Computed values

| Crystal | Space group | System | Functional | Result |
|---|---|---|---|---|
| YScSe2 | R-3m | - | GGA-PBEsol | D_calc 5.68 g/cm3; energy relative to the most stable decomposition products 26 meV atom⁻¹; Fermi-level density of states 0.54 per eV per atom |
| Ta3H2 | Cccm | - | r2SCAN+rVV10 | D_calc 15.46 g/cm3; energy relative to the most stable decomposition products -2 meV atom⁻¹; cohesive energy per atom 6.16 eV per atom; Fermi-level density of states 0.33 per eV per atom |
| Ti4TaN5 | I4/m | - | r²SCAN | E_f -1.79 eV per atom |
| CsCuMgTe3 (100) surface | Cmcm | - | r2SCAN+rVV10 | ionization potential 3.80 eV |
| NaAgIn2Se4 | R-3m | temperature: 300 | r²SCAN | lattice thermal conductivity along the c axis at 300 K (BTE, r2SCAN) 0.51 W/m·K |
| MgZn2NF3 | P4/mmm | (102) surface | r²SCAN | specific surface energy 0.81 J m⁻² |
| Zr2B2C | P63/mmc | - | GGA-PBEsol | net magnetic moment μ 0.00 μ_B/atom |
| ScZr6NbN8 | Fm-3m | - | GGA-PBEsol | E_f -1.88 eV per atom |